{"formula": "ordered Hg₀.₅Cd₀.₅Se₀.₅S₀.₅", "sg": "R3m", "xc": "HSE06+D3", "magnetization M [μB/atom]": 0.00}